Crystal	Case	Functional	Remark	Result
low-density a-InGaZnO4 (ρ = 5.24 g/cm³)	O atom (bonded to 2 In and 1 Zn; 3.63 Å from the defect) at interstitial H (charge +1; as a hydroxyl; nearest metals In at 2.6 Å, Zn at 2.7 Å, Zn at 2.7 Å, Zn at 2.7 Å and Ga at 3.3 Å)	DFT-r2SCAN	such values missed their lab check; a learned potential made the glass	¹⁷O NMR quadrupolar coupling parameter C_Q 5.31 MHz; η (EFG) 0.55
amorphous In-Ga oxide (In:Ga = 2:1)	O atom (bonded to 1 In and 3 Ga; 3.79 Å from the defect) at an O vacancy (charge +2; the missing O was bonded to 3 In and 1 Ga; nearest metals Ga at 2.1 Å, In at 2.4 Å, In at 2.6 Å, Ga at 3.2 Å and In at 3.3 Å)	HSE06 on r²SCAN geometries	such values missed their lab check; a learned potential made the glass	¹⁷O NMR quadrupolar coupling parameter C_Q -2.53 MHz
In-Ga-Zn oxide (amorphous, 3:2:1 metal atomic ratio)	O atom (neighbours Ga at 1.83 Å (which has 4 O), Ga at 1.85 Å (4 O), Ga at 1.95 Å (5 O); 2.42 Å from the defect) at an O vacancy holding one H (charge +1; as H on metal; the missing O was bonded to 2 In and 2 Ga; nearest metals In at 2.0 Å, Ga at 2.3 Å, In at 2.3 Å, Ga at 2.4 Å and In at 2.9 Å)	LAK on r²SCAN geometries	such values missed their lab check; a learned potential made the glass	¹⁷O NMR quadrupolar coupling parameter C_Q 5.34 MHz; η (EFG) 0.42
In-Ga-Zn oxide (amorphous, 1:3:6 metal atomic ratio)	O atom (bonded to 1 Ga and 3 Zn at 1.95 to 2.09 Å), quenched, defect-free, sample ID 4	LAK on r²SCAN geometries	such values missed their lab check; a learned potential made the glass	¹⁷O NMR quadrupolar coupling parameter C_Q 4.32 MHz
In-Ga-Zn oxide (amorphous, 4:1:1 metal atomic ratio)	O atom (bonded to 4 In; 3.92 Å from the defect) at an O vacancy holding one H (charge -1; as H on metal; the missing O was bonded to 4 In; nearest metals Ga at 1.7 Å, In at 1.7 Å, In at 1.8 Å, In at 3.2 Å and Zn at 3.6 Å)	DFT-r2SCAN	such values missed their lab check; a learned potential made the glass; it may ionize in a larger cell; metals trap two of the electrons, and in HSE06 such forms are almost never as stable as charge +1	¹⁷O NMR quadrupolar coupling parameter C_Q -2.48 MHz; η (EFG) 0.50
In-Ga-Zn oxide (amorphous, 10:1:1 metal atomic ratio)	O atom (bonded to 3 In at 2.08 to 2.11 Å), quenched, defect-free, sample ID 4	DFT-r2SCAN	such values missed their lab check; a learned potential made the glass	¹⁷O NMR quadrupolar coupling parameter C_Q 4.84 MHz; η (EFG) 0.30
amorphous ternary oxide containing indium and zinc in a mole ratio of 5 to 1	O atom (bonded to 3 In and 1 Zn; 2.68 Å from the defect) at an O vacancy holding two H (charge 0; as two H on metals; the missing O was bonded to 4 In and 1 Zn; nearest metals Zn at 1.7 Å, In at 2.4 Å, In at 2.6 Å, In at 2.7 Å and In at 2.7 Å)	LAK on r²SCAN geometries	such values missed their lab check; a learned potential made the glass	¹⁷O NMR quadrupolar coupling parameter C_Q 1.70 MHz
amorphous ternary oxide containing indium and zinc in a mole ratio of 1 to 1	O atom (bonded to 2 In and 2 Zn; to 1 In and 2 Zn without the defect; 2.62 Å from the defect) at interstitial H (charge -1; as H on metal; nearest metals In at 1.8 Å, Zn at 2.3 Å, Zn at 2.6 Å, Zn at 2.7 Å and In at 3.2 Å)	LAK on r²SCAN geometries	such values missed their lab check; a learned potential made the glass; usually not the lowest form at this charge	¹⁷O NMR quadrupolar coupling parameter C_Q 1.67 MHz
In-Ga-Zn oxide (amorphous, 3:1:2 metal atomic ratio)	O atom (bonded to 2 Ga and 1 Zn; 3.19 Å from the defect) at an O vacancy (charge 0; the missing O was bonded to 2 In and 2 Zn; nearest metals Zn at 1.7 Å, In at 2.0 Å, Zn at 2.3 Å, In at 2.5 Å and In at 3.2 Å)	DFT-r2SCAN	such values missed their lab check; a learned potential made the glass; it may ionize in a larger cell	¹⁷O NMR quadrupolar coupling parameter C_Q 5.34 MHz; η (EFG) 0.26
In-Ga-Zn oxide (amorphous, 2:1:1 metal atomic ratio)	O atom (bonded to 4 In; 2.39 Å from the defect) at an O vacancy holding two H (charge 0; as two H on metals; the missing O was bonded to 1 In, 1 Ga and 1 Zn; nearest metals Zn at 1.5 Å, Ga at 2.0 Å, In at 2.2 Å, Ga at 2.8 Å and Zn at 3.7 Å)	DFT-r2SCAN	such values missed their lab check; a learned potential made the glass	¹⁷O NMR quadrupolar coupling parameter C_Q 2.71 MHz; η (EFG) 0.42
In-Ga-Zn oxide (amorphous, 1:2:1 metal atomic ratio)	O atom (bonded to 3 Ga; 3.04 Å from the defect) at interstitial H (charge +1; as a hydroxyl; nearest metals Zn at 2.5 Å, Zn at 2.5 Å, Zn at 2.5 Å, Ga at 3.2 Å and Ga at 3.2 Å)	LAK on r²SCAN geometries	such values missed their lab check; a learned potential made the glass	¹⁷O NMR quadrupolar coupling parameter C_Q 5.19 MHz
In-Ga-Zn oxide (amorphous, 1:3:2 metal atomic ratio)	O atom (bonded to 1 In and 2 Ga at 1.84 to 2.21 Å), quenched, defect-free, sample ID 4	DFT-r2SCAN	such values missed their lab check; a learned potential made the glass	¹⁷O NMR quadrupolar coupling parameter C_Q 5.37 MHz; η (EFG) 0.52
In-Ga-Zn oxide (amorphous, 3:1:1 metal atomic ratio)	O atom (bonded to 2 In and 1 Zn; 3.16 Å from the defect) at interstitial H (charge +1; as a hydroxyl; nearest metals In at 2.4 Å, In at 2.5 Å, In at 2.6 Å, Ga at 3.1 Å and In at 3.1 Å)	DFT-r2SCAN	such values missed their lab check; a learned potential made the glass	¹⁷O NMR quadrupolar coupling parameter C_Q 4.23 MHz; η (EFG) 0.54
amorphous In-Ga-Zn oxide (In:Ga:Zn = 1:1:4)	O atom (bonded to 1 In and 3 Zn at 1.94 to 2.20 Å) (the lower in coupling of 2 such), defect-free, quenched sample 1	r²SCAN with semicore states	such values missed their lab check; a learned potential made the glass	¹⁷O NMR quadrupolar coupling parameter C_Q -2.17 MHz
amorphous ternary oxide containing indium and gallium in a mole ratio of 3 to 1	O atom (bonded to 2 In and 2 Ga; 3.00 Å from the defect) at an O vacancy (charge +2; the missing O was bonded to 2 In and 1 Ga; nearest metals In at 2.1 Å, Ga at 2.4 Å, In at 2.8 Å, In at 3.1 Å and In at 3.5 Å)	LAK on r²SCAN geometries	such values missed their lab check; a learned potential made the glass; includes a lasting rearrangement of the glass	¹⁷O NMR quadrupolar coupling parameter C_Q 2.46 MHz
In-Ga-Zn oxide (amorphous, 4:2:3 metal atomic ratio)	O atom (bonded to 3 In and 1 Zn; 3.04 Å from the defect) at interstitial H (charge +1; as a hydroxyl; nearest metals Zn at 2.3 Å, In at 2.4 Å, Ga at 2.5 Å, Zn at 2.7 Å and In at 3.0 Å)	HSE06 on r²SCAN geometries	such values missed their lab check; a learned potential made the glass; includes a lasting rearrangement of the glass	¹⁷O NMR quadrupolar coupling parameter C_Q 4.39 MHz
amorphous ternary oxide containing indium and zinc in a mole ratio of 1 to 2	O atom (bonded to 1 In and 3 Zn at 1.90 to 2.15 Å), quenched, defect-free, sample ID 1	HSE06 on r²SCAN geometries	such values missed their lab check; a learned potential made the glass	¹⁷O NMR quadrupolar coupling parameter C_Q -2.77 MHz
In-Ga-Zn oxide (amorphous, 2:3:1 metal atomic ratio)	O atom (bonded to 1 In and 3 Ga; 3.26 Å from the defect) at interstitial H (charge -1; as a hydroxyl; nearest metals Ga at 2.5 Å, Ga at 2.6 Å, Ga at 2.6 Å, In at 2.9 Å and In at 2.9 Å)	LAK on r²SCAN geometries	such values missed their lab check; a learned potential made the glass; it may ionize in a larger cell; metals trap two of the electrons, and in HSE06 such forms are almost never as stable as charge +1	¹⁷O NMR quadrupolar coupling parameter C_Q 2.56 MHz
amorphous In-Ga oxide (In:Ga = 1:5)	O atom (bonded to 1 In and 2 Ga; 2.64 Å from the defect) at interstitial H (charge -1; as H on metal; nearest metals Ga at 1.7 Å, In at 2.3 Å, Ga at 2.5 Å, In at 2.8 Å and In at 3.1 Å)	HSE06 on r²SCAN geometries	such values missed their lab check; a learned potential made the glass; usually not the lowest form at this charge	¹⁷O NMR quadrupolar coupling parameter C_Q 4.26 MHz
amorphous ternary oxide containing gallium and zinc in a mole ratio of 5 to 1	O atom (bonded to 2 Ga and 1 Zn; 2.33 Å from the defect) at interstitial H (charge -1; as a hydroxyl; nearest metals Ga at 2.3 Å, Zn at 2.4 Å, Ga at 2.5 Å, Ga at 2.6 Å and Ga at 2.7 Å)	LAK on r²SCAN geometries	such values missed their lab check; a learned potential made the glass; metals trap two of the electrons, and in HSE06 such forms are almost never as stable as charge +1; includes a lasting rearrangement of the glass	¹⁷O NMR quadrupolar coupling parameter C_Q 5.65 MHz
In-Ga-Zn oxide (amorphous, 2:2:1 metal atomic ratio)	O atom (bonded to 3 Ga at 1.83 to 1.89 Å), quenched, defect-free, sample ID 2	r²SCAN with semicore states	such values missed their lab check; a learned potential made the glass	¹⁷O NMR quadrupolar coupling parameter C_Q 5.21 MHz
amorphous In-Ga-Zn oxide (In:Ga:Zn = 1:4:1)	O atom (bonded to 1 In and 2 Ga at 1.90 to 2.14 Å), defect-free, quenched sample 2	HSE06 on r²SCAN geometries	such values missed their lab check; a learned potential made the glass	¹⁷O NMR quadrupolar coupling parameter C_Q 3.59 MHz
In-Ga-Zn oxide (amorphous, 5:1:6 metal atomic ratio)	O atom (bonded to 3 In and 1 Zn at 2.00 to 2.24 Å), quenched, defect-free, sample ID 1	r²SCAN with semicore states	such values missed their lab check; a learned potential made the glass	¹⁷O NMR quadrupolar coupling parameter C_Q -2.08 MHz
In-Ga-Zn oxide (amorphous, 2:1:2 metal atomic ratio)	O atom (bonded to 2 In and 1 Zn; 3.43 Å from the defect) at interstitial H (charge -1; as a hydroxyl; nearest metals In at 2.6 Å, In at 2.6 Å, Zn at 2.7 Å, Zn at 2.8 Å and Zn at 3.0 Å)	HSE06 on r²SCAN geometries	such values missed their lab check; a learned potential made the glass; it may ionize in a larger cell; metals trap two of the electrons, and in HSE06 such forms are almost never as stable as charge +1; includes a lasting rearrangement of the glass	¹⁷O NMR quadrupolar coupling parameter C_Q 5.79 MHz